First-principles data

At the r²SCAN level, Pt2RhAuZn2 (I4/mmm) shows an E_form of -0.34 eV atom⁻¹.
At the TASK level, Mg2Cd2S3Se (P3m1) shows a hole eff. mass (directional harmonic avg.) of 0.571 m_e.